Simulation summary

compound, symmetry, theory, formation enthalpy [eV/atom]
orthorhombic Na2InGaTe4, Amm2, HSE06, -0.67
trigonal Sr3NiSb2O9, P-3m1, r2SCAN, -2.32